According to r2SCAN meta-GGA, CsV2CTe2 (P4/mmm, no. 123) (remark: the magnetic order is undecided) has a magnetic moment of 0.0 μB/atom.

According to r2SCAN meta-GGA, the (001) facet of CuV8O20 (copper vanadium oxide) (Pmm2, no. 25) has a surface energy of 0.1 J/m2.

At the r2SCAN meta-GGA level, Cu2C (copper carbide) (R-3m, no. 166) shows a density of 7.06 g/cm³, an energy above competing phases of 51 meV/atom, a cohesive energy of 5.08 eV/atom and a states at Fermi level of 0.20 per eV per atom.

According to r²SCAN+rVV10, BiMnO2F (Cm, no. 8) has a shear modulus of 22 GPa and a Young's modulus of 57 GPa.

At the r²SCAN+rVV10 level, Ti2MoAs5 (titanium molybdenum arsenide) (C2/m, no. 12) shows a density of 6.66 g/cm³, an energy above competing phases of 67 meV/atom, a cohesive energy of 4.50 eV/atom and a states at Fermi level of 0.13 per eV per atom.

At the G0W0@HSE06 with spin-orbit coupling level, Bi2SnSe4 (R-3m) shows an inversion energy by G0W0 (negative if inverted) of 0.31 eV and a margin of the class by G0W0 of 0.31 eV.

According to r2SCAN meta-GGA, the (011) facet of RuRe2O6 (ruthenium rhenium oxide) (Pbcn, no. 60) has a work function of 5.0 eV.

According to r2SCAN meta-GGA, ScGa3O3 (scandium gallium oxide) (C2/m, no. 12) has a formation energy of -2.1 eV/atom.

According to r2SCAN meta-GGA, Ba3FeWN5 (barium iron tungsten nitride) (Pnma, no. 62) has a largest atomic moment of 3.19 μB, a magnetisation of 0.00 T and a lead of parallel spins over the best other order of -222 meV per magnetic atom.

According to r²SCAN+rVV10, ZrNbS3 (zirconium niobium sulfide) (P1, no. 1) has a formation energy of -1.7 eV/atom.

According to HSE06 hybrid DFT, cubic sodium tetraselenophosphate has a computed band gap of 2.1 eV.

According to r²SCAN+rVV10, Li2InBi intermetallic (Fm-3m, no. 225) has a formation energy of -0.4 eV/atom.

According to r2SCAN meta-GGA, the (113) facet of Mn4OsIr2Ga intermetallic (P4/mmm, no. 123) has a surface energy of 2.1 J/m2.

At the r²SCAN+U level, CeTm2O4 (cerium thulium oxide) (C2/m, no. 12) (remark: 4f moments left out; the magnetic order is undecided) shows a largest atomic moment of 0.94 μB and a magnetisation of 0.00 T.

According to PET-MAD, harmonic, on a structure that the potential relaxed and DFT didn't, Ca4Ga5As (calcium gallium arsenide) (P-3m1, no. 164) has a lowest optical phonon at Γ (negative if imaginary) by a learned potential of 36 cm⁻¹, a highest phonon at Γ without the LO shift by a learned potential of 259 cm⁻¹, a lowest phonon among the waves that double the cell (negative if imaginary) by a learned potential of 16 cm⁻¹, a most imaginary phonon (negative, or 0 if there is none) by a learned potential of 0 cm⁻¹, a top of the phonon spectrum by a learned potential of 276 cm⁻¹ and a mean phonon frequency by a learned potential of 147 cm⁻¹.

At the r²SCAN+U level, NiHf2O5 (P-1) shows a largest atomic moment of 1.71 μB, a magnetisation of 0.00 T and a lead of parallel spins over the best other order of -2 meV per magnetic atom.